cotunnite-type ThS2: theory against experiment

Density
- calculated, DFT (PBEsol): 7.57 g/cm³
- calculated, optB86b-vdW: 7.38 g/cm³
- calculated, r²SCAN+rVV10: 7.33 g/cm³
- calculated, hybrid DFT (HSE06): 7.35 g/cm³
- calculated, DFT (r2SCAN): 7.24 g/cm³
- calculated, HSEsol: 7.53 g/cm³
- experiment: 7.3 g/cm³ (pycnometry)
- experiment: 7.31 g/cm³ (PbCl2 type, pycnometry)

Bulk modulus
- calculated, DFT (r2SCAN): 96 GPa
- experiment: 195 GPa

Debye temperature
- calculated, DFT (r2SCAN): 267 K
- experiment: 380 K (PbCl2 type, calorimetric, derived from heat capacity at 51 to 298 K)